DFT results

compound & space group & case & theory & remark & result \\
\hline
Mo2P4TaW & P-6m2 & - & r²SCAN & - & D(E) averaged from about 0.2 eV below to about 0.2 eV above E_F 0.768 states/eV per atom \\
CuPt-ordered InSb0.5As0.5 & - & -2.4% biaxial strain in the (0001) plane & GGA-PBE & doubtful & D(E) averaged from about 0.2 eV below to about 0.2 eV above E_F 0.029 states/eV per atom \\
Ge2Pt3Zn3 & R3m & - & PW91 & - & D(E) averaged from about 0.2 eV below to about 0.2 eV above E_F 0.389 states/eV per atom \\
Fe2O6SrZr & P4/mmm & at 12 GPa & GGA-PBEsol & - & D(E) averaged from about 0.2 eV below to about 0.2 eV above E_F 0.535 states/eV per atom; spin polarisation near the Fermi level -56.79 %; max. atomic spin moment m_s 1.439 Bohr magnetons \\
L21 AlRu2Ti & - & - & r²SCAN & - & D(E) averaged from about 0.2 eV below to about 0.2 eV above E_F 0.857 states/eV per atom; ⟨v_F⟩ 3.435 10⁵ m/s; Voigt–Reuss–Hill shear modulus 100.7 GPa; isotropic Young's modulus in the Voigt–Reuss–Hill (VRH) scheme 263.3 GPa; elastic tensor component C11 364.9 GPa; elastic tensor component C12 158.5 GPa \\
IrMoSi & F-43m & - & GGA-PBE & - & D(E) averaged from about 0.2 eV below to about 0.2 eV above E_F 0.750 states/eV per atom; ⟨v_F⟩ 3.719 10⁵ m/s; Voigt–Reuss–Hill shear modulus 66.28 GPa; isotropic Young's modulus in the Voigt–Reuss–Hill (VRH) scheme 180.6 GPa; elastic tensor component C11 284.2 GPa; elastic tensor component C12 186.6 GPa \\
Rh3Ru7 & P3m1 & +3% biaxial strain in the (10-10) plane & GGA-PBEsol & - & D(E) averaged from about 0.2 eV below to about 0.2 eV above E_F 1.034 states/eV per atom; E_strain 44.80 meV atom⁻¹; mean in-plane stress σ_∥ (positive = tensile) 17.11 GPa \\
MoReTe4 & - & 2D sheet, +0.8% uniaxial strain along a shortest lattice vector & GGA-PBEsol & - & D(E) averaged from about 0.2 eV below to about 0.2 eV above E_F 0.359 states/eV per atom; E_strain 0.520 meV atom⁻¹; σ_2D (uniaxial, tensile positive) 0.705 N/m \\
CuNiSeTe & R3m & - & r²SCAN & - & D(E) averaged from about 0.2 eV below to about 0.2 eV above E_F 0.542 states/eV per atom; ⟨v_F⟩ 5.561 10⁵ m/s \\
ordered NiGe0.5Si0.5 & Pmc21 & -1.5% uniaxial strain along [010] & GGA-PBE & - & D(E) averaged from about 0.2 eV below to about 0.2 eV above E_F 0.286 states/eV per atom; E_strain 1.058 meV atom⁻¹; uniaxial stress σ (positive in tension) -1.834 GPa \\
Si5C4Ge & R3m & at 2.5 GPa & r²SCAN & doubtful: the cell's symmetry or starting geometry may have kept it from a lower structure & D(E) averaged from about 0.2 eV below to about 0.2 eV above E_F 0.201 states/eV per atom \\
AgCdHf2 & P4mm & - & PW91 & - & D(E) averaged from about 0.2 eV below to about 0.2 eV above E_F 0.388 states/eV per atom; ⟨v_F⟩ 5.285 10⁵ m/s \\